Calculated properties

[r2SCAN] zinc-blende indium monophosphide, As_In, charge 0, atom: P with 1 As at 2.51 Å and 3 In at 2.57 Å, 2.5 Å from the defect: Bader charge of P (ground state) = -0.71 e, change in the Bader charge of P (from the perfect crystal) = 0.11 e
[transition-state theory on optB88-vdW//r2SCAN+rVV10 (no better than guessing on published processes)] bare Cu(110) versus amorphous HfO2 with 6.7 OH per nm², initial uptake of tetrakis(dimethylamido)hafnium after the inhibitor butanethiol (100 Pa; a layer with a one-molecule gap in each cell wherever it stays), precursor at 10 Pa (remark: r2SCAN+rVV10 missed its lab check on sticking probabilities; first steps on ideal surfaces, not a film's selectivity; one patch of a glass that a learned potential made; this approach missed its lab check on selectivity; uptake on Cu(110) is rough; uptake on HfO2 is rough): log10 of the uptake rate on Cu(110) over that on HfO2 (150 °C) = -22.9, log10 of the uptake rate on Cu(110) over that on HfO2 (250 °C) = -20.3, log10 of the uptake rate on Cu(110) over that on HfO2 (350 °C) = -18.0
[HSE06] ceria (CeO2) in Fm-3m, Ga on Ce's site (remark: r2SCAN misplaces the host's 4f levels; the host's gap may be too narrow; not checked against measurements): transition level above valence band (+3/+2) = 0.90 eV, transition level below conduction band (+3/+2) = 2.72 eV, transition level above valence band (+2/+1) = 1.26 eV, transition level below conduction band (+2/+1) = 2.37 eV, transition level above valence band (+1/-1) = 1.69 eV, transition level below conduction band (+1/-1) = 1.94 eV
[binary-encounter-Bethe (BEB) theory on Hartree-Fock orbitals with an ωB97M-V threshold] gaseous GaMe(O2CH), name: (formato)(methyl)gallium (remark: not checked against measurements): total electron-impact ionization cross section at 50 eV = 9.09 Å², total electron-impact ionization cross section at 70 eV = 9.97 Å², total electron-impact ionization cross section at 100 eV = 10.0 Å², total electron-impact ionization cross section at 200 eV = 8.45 Å², total electron-impact ionization cross section at 500 eV = 5.32 Å², total electron-impact ionization cross section at 1000 eV = 3.35 Å²
[RPBE ΔSCF on r2SCAN+rVV10 geometries] bare Ru(0001), C atom (in CHO2; bonded to 2 O, and to Ru of the surface) of reacted HCOOH (split into CHO2 (on Ru) and H (on Ru)), coverage 0.99 per nm² (remark: other products may be lower): core-level C 1s binding energy (from the Fermi level, calibrated to one measured line) = 286.56 eV
[r2SCAN+rVV10] a free-standing (101) film of 6 cation layers cut from rutile (P42/mnm) TiO2, at +2% biaxial strain, bare (remark: not checked against measurements): spacing between cation layers 1 and 2 (counted from the surface, mean of both faces) = 2.313 Å, spacing between cation layers 2 and 3 (counted from the surface, mean of both faces) = 2.518 Å, spacing between cation layers 3 and 4 (counted from the surface, mean of both faces) = 2.419 Å
[transition-state theory on r2SCAN+rVV10] hydrogenated amorphous silicon carbide (SiC:H) with 42% H (modelled as Si40C44H60), reaction Si-Si + H2 → Si-H + H-Si of one molecule with one Si-Si bond, at one 2.49 Å bond picked for a low product, with the attacked Si bonded to 3 C and 1 Si, and the leaving Si to 1 H, 2 C and 1 Si at angles of 96°, 107° and 119° to the bond (remark: not checked against measurements; the glass is a bond-switching model; other bonds change too; no tunnelling or back reaction): log10 of the prefactor in s⁻¹ (including the zero-point term, 900 °C) = 12.8
[r2SCAN+rVV10] hydrogenated amorphous silicon carbonitride (SiCN:H) with 39% H (modelled as Si36N22C28H54), reaction Si-C + NH3 → Si-NH2 + H-C of one molecule with one Si-C bond, mean over 3 typical bonds (remark: this method missed its lab check on reaction energies; the glass is a bond-switching model): reaction energy (from the free gas and the empty glass, negative if favourable) = 1.49 eV
[transition-state theory on HSE06-D3(BJ)//r2SCAN+rVV10] amorphous Si3N4 with 4.3 NH2 and 4.3 NH per nm², reaction Ru(tmm)(CO)3 → Ru(tmm)(CO)2* + CO (Ru(tmm)(CO)3 = tricarbonyl(trimethylenemethane)ruthenium) at a full inhibitor layer of acetylacetone (enol) (bound by Hacac + NH2* → C5H7O2* + NH3; 3.4 per nm²), 1.16 nm² cell, gas at 10 Pa (remark: not checked against measurements; from a constrained structure, not a true saddle; its edge-sharing tetrahedra may be unusually reactive; one patch of a glass that a learned potential made; the final products' energy is unknown; the slab has a lower form; with estimated vibrations): log10 of the net rate per site in s⁻¹, ignoring competing reactions (150 °C) = -72.9, log10 of the net rate per site in s⁻¹, ignoring competing reactions (250 °C) = -59.0, log10 of the net rate per site in s⁻¹, ignoring competing reactions (350 °C) = -49.5
[r2SCAN-D4//ωB97X-D3(BJ)] gas-phase dissociative ionization e⁻ + Si(OMe)2(OiPr) → Si(OMe)(OiPr) + OCH3⁺ (rearranged) + 2 e⁻ (remark: not checked against measurements): thermochemical threshold energy at 0 K = 10.33 eV
[HSE06 on r2SCAN+rVV10 geometries] freestanding (001)-oriented Hf0.5Zr0.5O2 thin film 6 cation layers thick, cut from the ferroelectric orthorhombic Pca2_1 phase, H2O coverage of 2 per 26 Å² on each side, polar axis along [001], Hf and Zr on alternating planes, faces identified by the as-cut polarization (remark: not checked against measurements): energy of the crystal that it was cut from relative to the bulk monoclinic (P21/c) phase = 67.1 meV per cation
[HSE06] interstitial O2 in amorphous InGaZnO_x (In:Ga:Zn = 4:2:3), cavity-adjacent site, triplet η¹-O2 when q = 0, terminal O not metal-coordinated, bound O at r(In–O) = 2.59 Å, EC − EF = 0, relative to O2(g) (remark: a learned potential made the glass; not checked against measurements, and a related check on crystals missed; without dispersion; one site in one model; includes a lasting rearrangement of the glass): formation energy (charge -1) = 0.25 eV
[harmonic transition-state theory on optB88-vdW//rev-vdW-DF2] Cl atom transfer from adsorbed Ta(CH3)Cl2 to the Si-terminated TaSi2(10-12) surface, leaving Ta(CH3)Cl* (remark: the same calculation in rev-vdW-DF2 missed its lab check on barriers): log10 of the backward rate constant in s⁻¹ (300 °C, per site at unit coverages) = 9.0
[transition-state theory on r2SCAN+rVV10] amorphous HfO2 with 6.7 OH per nm², reaction O-H* + Hf(NMe2)4 → O-Hf(NMe2)3* + HNMe2 (Hf(NMe2)4 = tetrakis(dimethylamido)hafnium) at a full inhibitor layer of hexanethiol (bound by HexSH + OH* → C6H13S* + H2O; 4.2 per nm²), 1.19 nm² cell, gas at 10 Pa (remark: not checked against measurements; a higher saddle may lie on the way; from a constrained structure, not a true saddle; one patch of a glass that a learned potential made; the top may be a constrained point on the way into the layer; with estimated vibrations): log10 of the prefactor of the reaction from the adsorbed state in s⁻¹ (250 °C) = 7.2, log10 of the rate constant of the reaction from the adsorbed state in s⁻¹ (250 °C) = -19.3
[PBEsol on rescaled r2SCAN geometries] Ir in Fm-3m, Ti-N pair (Ti on Ir's site and interstitial N), 108-site supercell (remark: not checked against measurements): binding energy (of the most stable configuration found, positive if they attract) = 0.340 eV
[PBE0-D3(BJ)/SMD//B3LYP-D4 with no outer waters] aqueous conversion of [Cu(C2H2N3)(H2O)4]⁺ (square pyramidal, doublet, ligand bound by 1 ring N) to [Cu(C2H2N3)(H2O)3]⁺ (square planar, doublet, ligand bound by 1 ring N), balanced by liquid water; ligand, in any protonation state: 1,2,3-triazole (remark: not checked against measurements): standard Gibbs energy change at 25 °C = 8.2 kJ/mol
[HSE06 on r2SCAN geometries] F-43m GaAs containing 6.9×10²⁰ cm⁻³ of Se_As defects (3.12% of As sites), neutral dopants in a periodic supercell, undoped r2SCAN lattice parameters, without SOC (remark: this method missed its lab check): theoretical change in the band gap on doping (between the host-like band edges) = -0.051 eV
[rev-vdW-DF2] the reaction Mo(C6H6)2* → Mo(C6H6)* + C6H6* on Mo(110) precovered with 11.4 H per nm², 1.75 nm² cell (remark: this method missed its lab check on clean surfaces' barriers; DFT didn't follow the whole path): activation barrier from the adsorbed reactant = 1.13 eV
[HSE06] regular Si-Si bond with added NH near the interface of nitrided SiO2 on Si(001), distance from interface 1 into the Si: 1.2 Å (remark: one site in one model; this method missed its lab check): isotropic Si-29 hyperfine coupling of the atom with the most spin (charge state -1) = -296.6 MHz
[RPBE//r2SCAN+rVV10] bare NiO(100), etch step *OH + *OH → *O + H2O(g) (H2O forming from OH and a neighbouring OH; once the site has reacted with 2 HCl), 1.38 nm² cell (remark: not checked against measurements; no Hubbard U; the initial surface may have a lower form): reaction energy (to the separated products) = 0.31 eV, reaction energy (to the adsorbed products, before desorption) = 0.68 eV
[vdW-DF2] AlCl3 adsorbed at the bare (100) facet of TiC, not dissociated, surface concentration 0.82E14 cm-2: shortest bond from adsorbate Al to surface C = 2.03 Å
[PBE0-D3(BJ)//ωB97X-D3(BJ)] gas-phase dissociative ionization e⁻ + SbH2(NEtMe) → SbH(NEtMe)⁺ + H + 2 e⁻ (remark: not checked against measurements): thermochemical threshold energy at 0 K = 9.18 eV
[LAK on r2SCAN geometries] amorphous GaZnO_x (Ga/Zn = 1/1), O atom (bonded to 3 Ga; 3.05 Å from the defect) at an O vacancy holding one H (charge -1; as H on metal; the missing O was bonded to 2 Ga and 1 Zn; nearest metals Ga at 1.9 Å, Zn at 1.9 Å, Ga at 2.4 Å, Zn at 3.2 Å and Ga at 3.3 Å) (remark: such values missed their lab check; a learned potential made the glass; metals trap two of the electrons, and in HSE06 such forms are almost never as stable as charge +1): quadrupole coupling C_Q of ¹⁷O = 5.77 MHz
[r2SCAN+rVV10] wurtzite AlN with Lu on 50% of the cation sites, stress-free, one quasi-random Al24Lu24N48 cell (remark: not checked against measurements): lattice constant a = 3.441 Å, lattice constant c = 5.083 Å
[r2SCAN-D4/SMD//B3LYP-D4] Si–O bond scission in Si(OSiH3)2Cl-OSiH3, a molecular model of SiO2, via acidic hydrolysis with H3O⁺ in water, associative attack at 1 molar etchant, with 3 more water molecules included explicitly (remark: this method missed its lab check; the change with temperature is unreliable; a lower path may exist; probably too high, as the hydronium must stay beside the bond): log10 of the Eyring rate per bond in s⁻¹ (80 °C, 1 mol/L of etchant) = -6.1, log10 of the Eyring rate per bond in s⁻¹ (160 °C, 1 mol/L of etchant) = -4.5
[transition-state theory on rev-vdW-DF2//r2SCAN+rVV10] otherwise H-terminated Si(001)-(2×1) with one C atom as the dimer partner of the first atom, reaction Cl* + H* → HCl(g) (recombinative desorption) at neighbouring atoms of two dimers in one row (Si-Cl and Si-H), in-plane supercell area 2.36 nm² (remark: r2SCAN+rVV10 missed its lab check on barriers; a state with two lone dangling bonds may have a lower, spin-polarized form; the saddle may be that of another motion): log10 of the rate constant of crossing the barrier in s⁻¹ (400 °C) = -7.0, log10 of the rate constant of crossing the barrier in s⁻¹ (600 °C) = -1.9, log10 of the rate constant of crossing the barrier in s⁻¹ (800 °C) = 1.3, log10 of the rate constant of crossing the barrier in s⁻¹ (1000 °C) = 3.4
[HSE06] wurtzite aluminium nitride, Ru_Al: distance from the Ru atom to its nearest neighbour, N (charge +2) = 1.86 Å, displacement of the Ru atom from the lattice site (charge +2) = 0.12 Å, distance from the Ru atom to its nearest neighbour, N (charge +1) = 1.93 Å, displacement of the Ru atom from the lattice site (charge +1) = 0.15 Å, distance from the Ru atom to its nearest neighbour, N (charge 0) = 2.01 Å, displacement of the Ru atom from the lattice site (charge 0) = 0.22 Å
[DD-r2SCAN] monoclinic indium gallium zinc oxide in P2/m, monoclinic, Sn_Ga–H_i, ordered cations, spin moment of 1 μB in the +1 charge state and 0 μB in the 0 charge state, with the 0 state in a metastable geometry (remark: one charge is never the lowest (negative U); the pair isn't bound at some charges; one vibration describes it poorly; from an extrapolated curve; such barriers missed their lab check, and real ones can be far lower): Marcus capture barrier (electron capture at charge +1) = 0.03 eV, Marcus capture barrier (hole capture at charge 0) = 0.58 eV
[ωB97X-D3(BJ)] gas-phase reaction CoCp(CO)2 + Si(OH)4 → Co(OSi(OH)3)(CO)2 + CpH, second reactant: a molecular model of a silanol, in a model with no Si-H; surface modeled: silica: H-C distance (new bond in the second product) = 1.11 Å, H-C Mayer bond order (new bond in the second product) = 0.92
[ωB97M-V without VV10//ωB97X-D3(BJ)] gaseous Ge(CF3), name: (trifluoromethyl)germanium: dipole moment = 2.49 D
[scalar-relativistic ωB97M-V] isolated neutral Ca–La atom pair, lowest-lying state found, measured from the free-atom dissociation limit (remark: not checked against measurements): interaction energy (0.25 Å apart) = 11357.9 eV, interaction energy (0.3 Å apart) = 7293.3 eV, interaction energy (0.35 Å apart) = 4923.8 eV, interaction energy (0.4 Å apart) = 3469.5 eV, interaction energy (0.45 Å apart) = 2531.3 eV, interaction energy (0.5 Å apart) = 1874.4 eV
[RPBE//rev-vdW-DF2] reaction Al(Me-amd)(CH3)* → Al(Me-amd)* + CH3* on Rh(111), Me-amd: N,N'-dimethylacetamidinate (remark: this method puts whole depositions too far uphill): reaction energy (each species adsorbed separately) = -0.34 eV